First-principles data

At the PBEsol level, the sodium magnesium titanium telluride Na2MgTiTe4 [P2/m, No. 10] shows a compression modulus of 34 GPa. At the PBEsol level, MnFeAl3 [Cmcm] shows a crystallographic density Dx of 5.129 g/cm³, an average nearest-neighbor distance of 2.457 angstrom, a unit-cell parameter a of 4.175 angstrom, a unit-cell parameter b of 14.24 angstrom, a c lattice constant of 4.178 angstrom and an avg. distance from Fe to its 8 NNs of 2.485 angstrom. At the PBEsol on HSE06 bands + spin-orbit coupling level, the Li-Ta-Pt-Hg compound LiTaPtHg [F-43m, No. 216] shows a spherically averaged electron mobility μn (300 K) of 20.61 cm²/Vs and a direction-averaged hole drift mobility at 300 K of 136.0 cm²/Vs. At the PBEsol level, the Ca-Cu-Ga compound CaCuGa6 [P4/mmm, No. 123] shows a lowest zone-center optical phonon frequency (negative if imaginary) of 24.65 cm^-1. At the HSE06 level, ZnIn2ZrN4 [I-4] (on the lattice of ZnSc2ZrN4) (remark: without LO-TO splitting) shows a maximum zone-center phonon frequency (no LO-TO splitting) of 722 cm^-1. According to r2SCAN, the yttrium bismuth oxide Y6BiO12 [R-3, No. 148] (uniaxially strained by -2.4% along [0001]) has a volume of 13.8 Å^3/atom. According to PBEsol, the Ca-La compound Ca3La2 [R-3m, No. 166] has a lowest zone-center optical phonon frequency (negative if imaginary) of 35.20 cm^-1. According to r2SCAN, BaSrCa2Bi2O [I4mm, No. 107] has a volume of 30.3 Å^3/atom. According to DD-r2SCANH, AlBN2 [P-4m2, No. 115] has a theoretical minimum direct energy gap of 5.179 eV. According to PBEsol, sulvanite-type Cu3VTe4 has a volume of 24.4 Å^3/atom. According to PBEsol, the Sc-Co-Zn-In compound Sc3Co6ZnIn2 [C2/m, No. 12] (remark: without LO-TO splitting) has a maximum zone-center phonon frequency (no LO-TO splitting) of 281 cm^-1. According to mBEEF, the barium hafnium nitride BaHfN2 [I-42d, No. 122] has a heat of formation of -1.53 eV/atom.